1. ordered Ba1.5Sr0.5Sb (Immm): DFT-r2SCAN (remark: doubtful: it includes the strain energy of another functional's geometry) ΔHf -1.06 eV per atom